{"compound": "InGaZnO4 with an amorphous structure", "system": "O atom (of a hydroxyl; neighbours In at 2.15 Å (which has 6 O), In at 2.25 Å (6 O), In at 2.51 Å (6 O); H at 0.991 Å; 0.99 Å from the defect) at interstitial H (charge +1; as a hydroxyl; nearest metals In at 2.5 Å, In at 2.7 Å, Ga at 2.7 Å, Ga at 2.9 Å and In at 3.1 Å)", "method": "LAK with a full core hole on r2SCAN geometries", "remark": "such values missed their lab check; a learned potential made the glass", "chemical shift of the O K absorption edge onset vs. the same atom with the defect absent [eV]": 2.33, "O K-edge XAS spectral centroid relative to that of the same atom in the absence of the defect [eV]": 1.12}